Within r²SCAN, SnIr2Dy2 (C2/c, #15) (face: (1 0 0), rich: Sn) is found to have a surface energy of the most stable (100) termination in the Sn-rich limit of 1.07 J/m^2 and a work function of the energetically preferred (100) termination in the tin-rich limit of 4.02 eV.